Simulation summary

Crystal & System & Functional & Remark & Binding energy E$_{b}$ of the aluminum 2p3/2 level with respect to the vacuum level of the surface without adsorbates (calibrated to one measured line) [eV] \\
\hline
clean (0001)-oriented α-Al$_{2}$O$_{3}$ surface & surface Al atom (bonded to 3 O, and to F of the adsorbate; 0.2 Å above the adsorbate-free surface's top heavy atom) beside intact adsorbed CF3COOH, θ = 0.73 nm⁻² & PBEsol ΔSCF on r2SCAN+rVV10 geometries & its lab check passed, but had no case like this; its calibration, in a metal, may not carry over; at best metastable, as a reacted form is lower; a bond of the surface opens & 78.84 \\